Calculated properties

Calculations on a (001)-oriented Mo₂VO₆ surface [P4₂/mnm, no. 136] (16.6 Å thick film) with PBEsol yield a calculated VBM–CBM gap of 0.00 eV.
Calculations on BaIrSO [P2₁/m, no. 11] with r2SCAN yield a calculated VBM–CBM gap of 0.00 eV.
With optPBE-vdW, we obtain for a (11-20)-oriented CsNiBr₃ surface [P6₃/mmc, no. 194] (14.8 Å thick film) a calculated VBM–CBM gap of 0.60 eV.
Calculations on the (110) surface of Sr2Sn3O8 [C2/m] (5.6 Å film) with r2SCAN yield a calculated VBM–CBM gap of 2.53 eV.
With HISS, we obtain for a 2D sheet of HfTaSe₂Te₂ [C2/m, no. 12] (2-layer) a calculated VBM–CBM gap of 0.00 eV.
Calculations on BaHfF6 [Cmme] with evGW0@r2SCAN yield a calculated VBM–CBM gap of 11.47 eV.
Calculations on BaGd₂PdO₅ [P4/mbm, no. 127] with r2SCAN yield a calculated VBM–CBM gap of 2.53 eV.
Calculations on the (001) surface of rutile TiO2 [P42/mnm] (4.4 Å film) with PBEsol yield a calculated VBM–CBM gap of 1.37 eV. Measurements on bulk TiO2 (rutile, P42/mnm) find a band gap of 3.0 eV (direct).
With HSE06, we obtain for a (010)-oriented ordered LaP₀.₂As₀.₈ surface [Immm, no. 71] (12.2 Å thick film) (remark: doubtful: the gap is so narrow that the bands may be crossed or inverted) a calculated VBM–CBM gap of 0.13 eV.
Calculations on a (10-10)-oriented IrAlF₆ surface [R-3, no. 148] (4.3 Å thick film) with vdW-DF2 yield a calculated VBM–CBM gap of 0.82 eV.
With r2SCAN+D3(BJ)-ATM, we obtain for a (100)-oriented Zr₆PtPd surface [I4/mmm, no. 139] (11.7 Å thick film) a calculated VBM–CBM gap of 0.00 eV.
Calculations on KLa2MnO5 [Immm] with HSE06 (remark: doubtful) yield a calculated VBM–CBM gap of 1.02 eV.
With GW (G0W0@r2SCAN), we obtain for Hf₃N₄ [Pnma, no. 62] a calculated VBM–CBM gap of 1.74 eV. In the lab, Hf3N4 (cubic Th3P4 type, I-43d) shows a band gap of 1.8 eV (nearly direct; spectroscopy combined with theory, soft X-ray spectroscopy).
With r2SCAN-L, we obtain for ScPtGe [Pnma, no. 62] a calculated VBM–CBM gap of 0.00 eV.
Calculations on a (110) film of Cs2NaScH6 (about 9 Å thick, with F for the outermost H) with HSEsol yield a calculated VBM–CBM gap of 4.08 eV.
Calculations on a (100)-oriented CaCo₂SiP surface [I4mm, no. 107] (5.7 Å thick film) with HSE06 yield a calculated VBM–CBM gap of 0.00 eV.
Calculations on K2In3 [I4/mmm] with HLE17 (remark: doubtful: the gap is so narrow that the bands may be crossed or inverted) yield a calculated VBM–CBM gap of 0.04 eV.
With HSE06, we obtain for Cd3ZnS3Te [R3m] a calculated VBM–CBM gap of 1.79 eV.
With HSE06, we obtain for the (110) surface of NbRuNiAl [F-43m] (8.6 Å film) a calculated VBM–CBM gap of 0.00 eV.
Calculations on In2SbSe [P4/mmm] with HSE06 yield a calculated VBM–CBM gap of 0.00 eV.
With HISS, we obtain for a (010)-oriented Ru₃Co₂Ni₂ surface [Cm, no. 8] (5.1 Å thick film) a calculated VBM–CBM gap of 0.00 eV.
With HSE06, we obtain for a (010)-oriented Pb₂CdSeTe₂ surface [Imm2, no. 44] (6.2 Å thick film) a calculated VBM–CBM gap of 1.18 eV.
With PBEsol, we obtain for a (100)-oriented TiW₄ surface [I4/m, no. 87] (10.6 Å thick film) a calculated VBM–CBM gap of 0.00 eV.
Calculations on Mg4Cu2Zn [R-3m] with PBEsol yield a calculated VBM–CBM gap of 0.00 eV.